DFT results

crystal & case & theory & remark & result \\
\hline
the reaction CH2NH2* → CHNH2* + H* on Si-terminated tetragonal WSi2(112) & - & RPBE//rev-vdW-DF2 & not checked against measurements; the surface itself rearranges & ΔE$_{r}$ (each adsorbed species calculated separately) 0.34 eV \\
the reaction CH2NC* → CHNC* + H* on Ir(111) & - & optB88-vdW//rev-vdW-DF2 & not checked against measurements & ΔE$_{r}$ (each adsorbed species calculated separately) 0.28 eV \\
otherwise H-passivated Si(001)-2×1 surface & reaction CH3* + H* → CH4(g) (recombinative desorption) at the two atoms of one dimer (Ge-CH3 and Ge-H), periodic surface cell, 2.36 nm² & ωB97M-V//r2SCAN+rVV10 with a CCSD(T) cluster correction & not checked against measurements & reaction energy to the separated products 1.26 eV; ΔE$_{rxn}$ (adsorbed products, before desorption) 1.07 eV; desorption energy E$_{des}$ (gaseous product) 0.19 eV \\
Ta$_{2}$O$_{5}$ glass & reaction Ta-O + H2O → Ta-OH + H-O of one molecule with one Ta-O bond, average of 3 typical bonds & r2SCAN+rVV10 & this method missed its lab check on reaction energies; a learned potential made the glass; the search is unsure in glasses with a metal; at some sites the attacked bond doesn't fully break & reaction energy relative to the gas-phase molecule and the pristine glass (negative = exothermic) 0.07 eV \\
OH-containing amorphous SiO$_{2}$ (OH/Si molar ratio 1/6, cell composition Si$_{36}$O$_{75}$H$_{6}$) & reaction Si-O + HCl → Si-Cl + H-O of one molecule with one Si-O bond, for cleavage of one 1.64 Å bond selected for a low transition-state energy, where the attacked Si has 4 O neighbors and the departing O has 2 Si neighbors, with an Si–O–Si angle of 125° & rev-vdW-DF2 on r2SCAN+rVV10 geometries & the same calculation in r2SCAN+rVV10 missed its lab check on reaction energies; the glass is a bond-switching model & reaction energy relative to the gas-phase molecule and the pristine glass (negative = exothermic) 0.21 eV \\
amorphous HfO2 with 6.7 OH per nm² & reaction O-[C8H11O2Si]* + Hf(NMe2)4 → O-Hf(NMe2)3* + [C8H11O2Si]NMe2* (Hf(NMe2)4 = tetrakis(dimethylamido)hafnium) at a full inhibitor layer of trimethoxy(phenyl)silane (bound by SiPh(OMe)3 + H* → SiC8H11O2* + CH4O; 2.5 per nm²), less one molecule per cell,, 1.19 nm² cell & optB88-vdW//r2SCAN+rVV10 & not checked against measurements; one patch of a glass that a learned potential made; the reference layer relaxed to a lower form & ΔE$_{rxn}$ (separated reactants → adsorbed products) -0.07 eV \\
CH$_{2}$CHCH$_{2}$* ⟶ CH$_{2}$CHCH* + H* at the Ni-terminated (100) facet of δ-phase Ni$_{2}$Si (lattice constants b < a < c) & - & rev-vdW-DF2 & not checked against measurements & ΔE$_{r}$ (each adsorbed species calculated separately) 0.63 eV \\
HfSi(210) surface reaction SiCl$_{3}$I* → SiCl$_{2}$I* + Cl* (Si-terminated slab, cell edges b < c < a) & - & RPBE//rev-vdW-DF2 & not checked against measurements; an adsorbate has partly split & ΔE$_{r}$ (each adsorbed species calculated separately) -1.14 eV \\
the reaction SiI2N(C(CH3)(NCH3))(CH3)* → Me-amd* + SiI2* on Si-terminated CoSi2(111) & Me-amd: N,N'-dimethylacetamidinate & rev-vdW-DF2 & not checked against measurements & ΔE$_{r}$ (each adsorbed species calculated separately) 0.21 eV \\
amorphous Al$_{2}$O$_{3}$ film surface with an areal OH density of 7.2/nm² & reaction O-H* + WCl5 → O-WCl4* + HCl at a full inhibitor layer of acetylacetone (enol) (bound by Hacac + OH* → C5H7O2* + H2O; 3.6 per nm²), less one molecule per cell,, simulation cell cross-section 1.11 nm² & HSE06-D3(BJ)//r2SCAN+rVV10 & not checked against measurements; a product has no bond to the surface, and might desorb; a surface atom is drawn up, over an unknown barrier; one patch of a glass that a learned potential made; the slab has a lower form & ΔE$_{rxn}$ (separated reactants → adsorbed products) -2.11 eV; reaction energy to the fully separated products, referenced to the separated reactants -1.72 eV \\
NHNH* → 2 NH* on Hf/N-terminated HfN(100) & - & optB88-vdW//rev-vdW-DF2 & not checked against measurements; the program warned about an electronic state & ΔE$_{r}$ (each adsorbed species calculated separately) -0.64 eV \\
reaction Cu(CH3CH(CH2)CH3)* → Cu(CH3C(CH2)CH3)* + H* on Al-terminated θ-CuAl2(001) & - & r2SCAN+rVV10//rev-vdW-DF2 & this method puts whole depositions too far uphill & ΔE$_{r}$ (each adsorbed species calculated separately) 0.14 eV \\
bare Ge(100), with buckled dimers (p(2×2)) & reaction MoO2Cl* → MoO2* + Cl* (further dissociation; following MoO2Cl2 → MoO2Cl* + Cl*; the grafted Mo is bonded to three Ge of the surface), 1.28 nm² cell & r2SCAN+rVV10 & not checked against measurements & reaction energy ΔE 0.59 eV \\
cleavage of fluorine from surface-bound Al(CH$_{3}$)$_{3}$F, with Al(CH$_{3}$)$_{3}$ and F both staying adsorbed, on Al$_{3}$Ta(110) terminated by aluminum & - & r2SCAN+rVV10//rev-vdW-DF2 & this method puts whole depositions too far uphill & ΔE$_{r}$ (each adsorbed species calculated separately) -0.17 eV \\
bond-breaking step HCOOH* → COOH* + H* on fluorine-precovered molybdenum (110), 10.7 F nm⁻² & cell cross-section 1.12 nm^2 & rev-vdW-DF2 & not checked against measurements; the layer rearranges into a higher form than its reference, and a lower one may exist; the layer has a lower arrangement that the search missed & ΔE$_{r}$ (each adsorbed species calculated separately) -0.59 eV \\
cleavage of chlorine from surface-bound Al(CH$_{3}$)$_{2}$ClF, with Al(CH$_{3}$)$_{2}$F and Cl both staying adsorbed, on RuAl(100) terminated by aluminum & - & r2SCAN+rVV10//rev-vdW-DF2 & this method puts whole depositions too far uphill & ΔE$_{r}$ (each adsorbed species calculated separately) -0.07 eV \\
reaction Ru(acac)2(CO)2* → Ru(acac)(CO)2* + acac* on Ru(0001) & acac: acetylacetonate & rev-vdW-DF2 & this method puts whole depositions too far uphill & ΔE$_{r}$ (each adsorbed species calculated separately) -1.73 eV \\
the reaction HI* + Cl* → HCl* + I* on Co(0001) & - & RPBE//rev-vdW-DF2 & not checked against measurements & ΔE$_{r}$ (each adsorbed species calculated separately) -0.42 eV \\
reaction RuCp2* → Ru(Cp)* + (Cp)* on Ru/Si-terminated CsCl-type RuSi(110) & - & rev-vdW-DF2 & this method puts whole depositions too far uphill & ΔE$_{r}$ (each adsorbed species calculated separately) -0.91 eV \\
methylated amorphous SiO$_{2}$ as a model for SiOCH, with 2.8 Si–CH$_{3}$ nm⁻² and 1.4 OH nm⁻² & reaction O-H* + SiHCl3 → O-SiHCl2* + HCl, simulation cell cross-section 1.45 nm² & ωB97M-V//r2SCAN+rVV10 & not checked against measurements; one patch of a glass that a learned potential made; the slab may have a lower form & ΔE$_{rxn}$ (separated reactants → adsorbed products) -0.74 eV; reaction energy to the fully separated products, referenced to the separated reactants -0.50 eV; desorption energy E$_{des}$ of the gas-phase product 0.24 eV \\
decomposition of SiBr$_{2}$N(CH$_{3}$)$_{2}$* into N(CH$_{3}$)$_{2}$* + SiBr$_{2}$* on the Si-terminated (021) facet of TiSi$_{2}$ in the C49 structure (cell axes a < c < b) & - & rev-vdW-DF2 & not checked against measurements & ΔE$_{r}$ (each adsorbed species calculated separately) -0.33 eV \\
cleavage of bromine from surface-bound SiBr$_{2}$N(CH$_{3}$)$_{2}$, with SiBrN(CH$_{3}$)$_{2}$ and Br both staying adsorbed, on TaSi$_{2}$(10-12) terminated by silicon & - & r2SCAN+rVV10//rev-vdW-DF2 & not checked against measurements & ΔE$_{r}$ (each adsorbed species calculated separately) -0.45 eV \\
bare W(110) & reaction Hf(NMe2)4 → C8H23HfN4* + H* (by C-H scission; Hf(NMe2)4 = tetrakis(dimethylamido)hafnium) at a full inhibitor layer of 2,2,6,6-tetramethyl-3,5-heptanedione (enol) (bound by Hthd → C11H19O2* + ½ H2; 1.3 per nm²), 1.48 nm² cell & r2SCAN+rVV10 & not checked against measurements; other bonds change too & ΔE$_{rxn}$ (separated reactants → adsorbed products) -0.78 eV \\
clean Pt(111) & reaction HfCp2Me2 → Hf(C5H5)Me2* + C5H5* (HfCp2Me2 = bis(cyclopentadienyl)dimethylhafnium), simulation cell cross-section 1.07 nm² & rev-vdW-DF2//r2SCAN+rVV10 & not checked against measurements; its electronic state is in doubt & ΔE$_{rxn}$ (separated reactants → adsorbed products) -1.95 eV \\
SiHF$_{3}$_ad → SiF$_{3}$_ad + H_ad on IrSi (011) (Si-terminated, axes b < a < c) & - & r2SCAN+rVV10//rev-vdW-DF2 & not checked against measurements & ΔE$_{r}$ (each adsorbed species calculated separately) -1.62 eV \\
reaction Al(acac)(CH3)* → Al(CH3)* + acac* on Cu(111) & acac: acetylacetonate & rev-vdW-DF2 & this method puts whole depositions too far uphill & ΔE$_{r}$ (each adsorbed species calculated separately) 1.95 eV \\
surface reaction Al(C$_{2}$H$_{5}$)$_{2}$_ads → Al(C$_{2}$H$_{5}$)_ads + C$_{2}$H$_{5}$_ads at the Al/Ir-terminated (110) surface of IrAl & - & optB88-vdW//rev-vdW-DF2 & this method puts whole depositions too far uphill & ΔE$_{r}$ (each adsorbed species calculated separately) -0.38 eV \\
native copper oxide modeled as Cu$_{2}$O(100) with 5.6 bridging OH nm⁻² & reaction [C6H6N]* + HfCl4 → Cl* + [C6H6N]HfCl3 at a full inhibitor layer of aniline (bound by aniline + OH* → C6H6N* + H2O; 4.2 per nm²), less one molecule per cell,, simulation cell cross-section 1.43 nm² & optB88-vdW//r2SCAN+rVV10 & not checked against measurements; a surface atom is drawn up, over an unknown barrier & reaction energy to the fully separated products, referenced to the separated reactants 0.52 eV \\
surface reaction SiF$_{2}$I$_{2}$* → SiF$_{2}$I* + I* on the Si-terminated MnP-type RhSi(011) surface (axes b < a < c) & - & r2SCAN+rVV10//rev-vdW-DF2 & not checked against measurements & ΔE$_{r}$ (each adsorbed species calculated separately) -1.64 eV \\
*NiCl$_{2}$ + *H → *NiCl + *HCl on the mixed Al/Ni-terminated NiAl(110) surface & - & rev-vdW-DF2 & this method puts whole depositions too far uphill & ΔE$_{r}$ (each adsorbed species calculated separately) 1.26 eV \\
Rh(CH$_{3}$CH(CH$_{2}$)CH$_{3}$)(PF$_{3}$)$_{2}$(ad) → Rh(PF$_{3}$)$_{2}$(ad) + CH$_{3}$CH(CH$_{2}$)CH$_{3}$(ad) on RhAl(110) (Al/Rh termination) & - & rev-vdW-DF2 & this method puts whole depositions too far uphill & ΔE$_{r}$ (each adsorbed species calculated separately) -0.44 eV \\
glassy phosphosilicate network of composition Si$_{32}$P$_{4}$O$_{74}$ with 0.125 P atoms per Si & reaction P-O + HCl → P-Cl + H-O of one molecule with one P-O bond, at a representative 1.57 Å P–O bond, attacked P coordinated by 4 O, leaving O by 1 P and 1 Si, P–O–Si angle 122° & rev-vdW-DF2 on r2SCAN+rVV10 geometries & the same calculation in r2SCAN+rVV10 missed its lab check on reaction energies; the glass is a bond-switching model; other bonds change too & reaction energy relative to the gas-phase molecule and the pristine glass (negative = exothermic) 1.00 eV \\